* interstitial H in amorphous Ga-Zn oxide (Ga:Zn = 5:1), charge -1, with H bonded to Zn at 1.62 Å, Ga at 1.76 Å, and 2.25 Å from the nearest O: r²SCAN (remark: a learned potential made the glass; this method's wavenumbers just missed their lab check) highest harmonic wavenumber of H 1810 cm-1, Bader charge of H -0.48 e
* amorphous In-Ga-Zn-O (In:Ga:Zn = 3:1:2), O atom (neighbours Zn at 1.95 Å (which has 4 O), Zn at 2.07 Å (4 O), In at 2.18 Å (5 O), In at 2.22 Å (5 O)), quenched structure 6, no defects: HSE06 ΔSCF on r2SCAN geometries (remark: not checked against measurements; a learned potential made the glass) core-level O 1s binding-energy shift (relative to its element's mean in the defect-free film) 0.25 eV